| Crystal | Space group | Theory | Calculated absorption onset energy minus bandgap [eV] | Direct-transition absorption onset at α = 10 × 10⁴ cm⁻¹ [eV] | Direct optical absorption coefficient α at λ = 589 nm [per μm] | Maximum theoretical PV efficiency for a 0.5-micrometer-thick absorber (direct absorption only) [%] |
|---|---|---|---|---|---|---|
| VPaPbO₅ | C2/c | r2SCAN shifted to the HSE06 gap | 0.25 | 2.80 | 0.025 | 14.8 |